Computed values

compound & system & theory & remark & stable charge state throughout the Si band gap [e] \\
\hline
structural model 3 of the Si(001)/SiO$_{2}$ interface & Si dangling bond (backed by three Si, a centre of the Pb family) with added Br near the interface, 0.9 Å into the Si from interface 1 & HISS & one site in one model; shallow levels aren't counted; a lower structure may be missing & 0.00 \\
interstitial O near the interface of HfO2 on Si(001) & 0.7 Å into the Si from interface 1, the upper (001) face of Si against HfO2, bonded to 2 Hf + 1 Si at charge 0, bonded to 3 Hf at charge -2 & HISS & one site in one model; shallow levels aren't counted; the defect moves or rebonds away from this site & 0.00 \\
interstitial O in the Si$_{2}$N$_{2}$O/Si(001) interface region & 2.6 Å into the amorphous Si2N2O from interface 2, bonded to 3 Si at charge 0, bonded to 3 Si at charge -2 & TASK & one site in one model; shallow levels aren't counted & 0.00 \\
interstitial O near the interface of HfO$_{2}$/SiO$_{2}$ on Si(110) & 4.0 Å into the amorphous HfO2 from interface 3, the second interface of SiO2 with HfO2, bonded to 2 Hf + 1 O at charge 0, bonded to 3 Hf at charge -2 & HSE & one site in one model; shallow levels aren't counted; the defect moves or rebonds away from this site; its depth differs with its charge & -2 \\
a regular Si-Si bond with added 2 H near the interface of Si4O5N2 on Si(001) & 0.1 Å into the amorphous Si4O5N2 from interface 2 & HSE & one site in one model; shallow levels aren't counted & 0.00 \\
near-interfacial V_N (H added) in Si$_{3}$N$_{4}$/Si(001) & 3.7 Å into the amorphous Si3N4 from interface 1 & TASK & one site in one model; shallow levels aren't counted & 0.00 \\